TaV2C3 (P-62c) | PBE | total magnetic moment per atom: 0.3 μB/atom
TaVNb2O10 (P1) | r2SCAN (remark: doubtful: it includes the strain energy of another functional's geometry) | formation energy from the elements: -2.8 eV atom⁻¹